Calculated properties

[r2SCAN] KAu(SO4)2 [P-1]: mean atoms-in-molecules (AIM) basin volume for K = 20.1 Å3, mean atoms-in-molecules (AIM) basin volume for Au = 18.9 Å3, mean atoms-in-molecules (AIM) basin volume for S = 3.7 Å3, mean atoms-in-molecules (AIM) basin volume for O = 15.4 Å3
[r²SCAN+U+rVV10] Mn2SnCl6 [P-31m]: mean atoms-in-molecules (AIM) basin volume for Mn = 11.2 Å3, mean atoms-in-molecules (AIM) basin volume for Sn = 22.4 Å3, mean atoms-in-molecules (AIM) basin volume for Cl = 29.7 Å3
[r2SCAN] Cu3Au-type MnPt3: mean atoms-in-molecules (AIM) basin volume for Mn = 9.5 Å3, mean atoms-in-molecules (AIM) basin volume for Pt = 16.7 Å3
[r2SCAN] trigonal Ba3InSb2O9 [P-3m1, no. 164]: mean atoms-in-molecules (AIM) basin volume for Ba = 22.3 Å3, mean atoms-in-molecules (AIM) basin volume for In = 11.3 Å3, mean atoms-in-molecules (AIM) basin volume for Sb = 10.0 Å3, mean atoms-in-molecules (AIM) basin volume for O = 13.4 Å3
[r²SCAN+U+rVV10] trigonal cobalt dibromide (CoBr2) [P-3m1, no. 164]: mean atoms-in-molecules (AIM) basin volume for Co = 11.4 Å3, mean atoms-in-molecules (AIM) basin volume for Br = 31.3 Å3
[r2SCAN] orthorhombic MnFeCuGe2 [Pmma, no. 51]: mean atoms-in-molecules (AIM) basin volume for Mn = 11.1 Å3, mean atoms-in-molecules (AIM) basin volume for Fe = 11.2 Å3, mean atoms-in-molecules (AIM) basin volume for Cu = 12.5 Å3, mean atoms-in-molecules (AIM) basin volume for Ge = 17.3 Å3
[r2SCAN] L10 TiGa [P4/mmm]: mean atoms-in-molecules (AIM) basin volume for Ti = 11.9 Å3, mean atoms-in-molecules (AIM) basin volume for Ga = 18.9 Å3
[r2SCAN] hexagonal LaCo2Ge [P63/mmc, no. 194]: mean atoms-in-molecules (AIM) basin volume for La = 25.1 Å3, mean atoms-in-molecules (AIM) basin volume for Co = 15.3 Å3, mean atoms-in-molecules (AIM) basin volume for Ge = 21.1 Å3
[r2SCAN] Sc2CuIn8 [P4/mmm]: mean atoms-in-molecules (AIM) basin volume for Sc = 13.3 Å3, mean atoms-in-molecules (AIM) basin volume for Cu = 15.7 Å3, mean atoms-in-molecules (AIM) basin volume for In = 25.3 Å3
[r2SCAN] rhombohedral Mg4Ni5Sn6 [R3m, no. 160]: mean atoms-in-molecules (AIM) basin volume for Mg = 6.2 Å3, mean atoms-in-molecules (AIM) basin volume for Ni = 19.7 Å3, mean atoms-in-molecules (AIM) basin volume for Sn = 26.4 Å3
[r2SCAN] tetragonal Sc2IrPt3Sn4 [P-4m2, no. 115]: mean atoms-in-molecules (AIM) basin volume for Sc = 13.4 Å3, mean atoms-in-molecules (AIM) basin volume for Pt = 26.4 Å3, mean atoms-in-molecules (AIM) basin volume for Ir = 22.6 Å3, mean atoms-in-molecules (AIM) basin volume for Sn = 19.4 Å3
[r²SCAN+rVV10] CsSnBrF2 [Cm]: mean atoms-in-molecules (AIM) basin volume for Cs = 35.4 Å3, mean atoms-in-molecules (AIM) basin volume for Sn = 24.5 Å3, mean atoms-in-molecules (AIM) basin volume for Br = 40.1 Å3, mean atoms-in-molecules (AIM) basin volume for F = 16.5 Å3
[r2SCAN] orthorhombic Zr4AuZn3 [Pmm2, no. 25]: mean atoms-in-molecules (AIM) basin volume for Zr = 17.1 Å3, mean atoms-in-molecules (AIM) basin volume for Au = 25.7 Å3, mean atoms-in-molecules (AIM) basin volume for Zn = 19.7 Å3
[r²SCAN+rVV10] cubic Cu3ZrTe4 [P-43m, no. 215]: mean atoms-in-molecules (AIM) basin volume for Cu = 16.7 Å3, mean atoms-in-molecules (AIM) basin volume for Zr = 15.0 Å3, mean atoms-in-molecules (AIM) basin volume for Te = 35.9 Å3
[r2SCAN] tetragonal ordered Ba3Mg0.5Zn0.5 [I4/mmm, no. 139]: mean atoms-in-molecules (AIM) basin volume for Ba = 52.9 Å3, mean atoms-in-molecules (AIM) basin volume for Mg = 50.3 Å3, mean atoms-in-molecules (AIM) basin volume for Zn = 48.4 Å3
[r²SCAN+rVV10] trigonal CsKB2Br8 [P-3, no. 147]: mean atoms-in-molecules (AIM) basin volume for Cs = 38.9 Å3, mean atoms-in-molecules (AIM) basin volume for K = 22.6 Å3, mean atoms-in-molecules (AIM) basin volume for B = 4.4 Å3, mean atoms-in-molecules (AIM) basin volume for Br = 37.7 Å3
[r2SCAN] tetragonal La2AgSn [P4/mmm, no. 123]: mean atoms-in-molecules (AIM) basin volume for La = 25.4 Å3, mean atoms-in-molecules (AIM) basin volume for Ag = 30.5 Å3, mean atoms-in-molecules (AIM) basin volume for Sn = 37.3 Å3
[r²SCAN+U] V2O3F [Amm2]: mean atoms-in-molecules (AIM) basin volume for V = 7.5 Å3, mean atoms-in-molecules (AIM) basin volume for O = 12.4 Å3, mean atoms-in-molecules (AIM) basin volume for F = 11.8 Å3
[r²SCAN+rVV10] monoclinic VSeCl [C2/m, no. 12]: mean atoms-in-molecules (AIM) basin volume for V = 10.1 Å3, mean atoms-in-molecules (AIM) basin volume for Se = 29.8 Å3, mean atoms-in-molecules (AIM) basin volume for Cl = 24.6 Å3
[r2SCAN] monoclinic Ba8IrPdAu2 [P2/m, no. 10]: mean atoms-in-molecules (AIM) basin volume for Ba = 43.0 Å3, mean atoms-in-molecules (AIM) basin volume for Ir = 49.0 Å3, mean atoms-in-molecules (AIM) basin volume for Pd = 49.2 Å3, mean atoms-in-molecules (AIM) basin volume for Au = 54.1 Å3
[r²SCAN+rVV10] hexagonal Ba2RhCuSb2 [P-6m2, no. 187]: mean atoms-in-molecules (AIM) basin volume for Ba = 28.0 Å3, mean atoms-in-molecules (AIM) basin volume for Rh = 27.3 Å3, mean atoms-in-molecules (AIM) basin volume for Cu = 20.7 Å3, mean atoms-in-molecules (AIM) basin volume for Sb = 34.4 Å3
[r²SCAN+rVV10] monoclinic CuSnSbSe3 [P21/m, no. 11]: mean atoms-in-molecules (AIM) basin volume for Cu = 13.0 Å3, mean atoms-in-molecules (AIM) basin volume for Sn = 23.6 Å3, mean atoms-in-molecules (AIM) basin volume for Sb = 22.0 Å3, mean atoms-in-molecules (AIM) basin volume for Se = 29.4 Å3
[r²SCAN+rVV10] monoclinic ordered GeI0.5Br1.5 [C2/m, no. 12]: mean atoms-in-molecules (AIM) basin volume for Ge = 18.5 Å3, mean atoms-in-molecules (AIM) basin volume for I = 42.3 Å3, mean atoms-in-molecules (AIM) basin volume for Br = 36.2 Å3
[r2SCAN] orthorhombic LaNiSn2 [Cmcm, no. 63]: mean atoms-in-molecules (AIM) basin volume for La = 23.9 Å3, mean atoms-in-molecules (AIM) basin volume for Ni = 16.7 Å3, mean atoms-in-molecules (AIM) basin volume for Sn = 26.8 Å3